DFT results

HSE06 on r2SCAN geometries gives a Ga atom (neighbours O at 1.82, 1.87 and 1.91 Å; H at 1.57 Å; nearest metal In at 2.91 Å; 1.57 Å from the defect) at interstitial H (charge -1; as H on metal; nearest metals Ga at 1.6 Å, In at 2.1 Å, In at 2.7 Å, Zn at 3.3 Å and In at 3.4 Å) in InGaZnO4 with an amorphous structure (remark: such values missed their lab check; a learned potential made the glass; usually not the lowest form at this charge) a quadrupole interaction constant C_Q of the ⁷¹Ga nucleus of 22.5 MHz and a quadrupolar asymmetry parameter η_Q of 0.56.